Computed values

formula; space group; theory; mean electron mass [m_e]
Cs2TlAsF6; Fm-3m, no. 225; r2SCAN meta-GGA; 0.59
C12H14N2NiO4; C2/c, no. 15; r²SCAN+rVV10; 14.00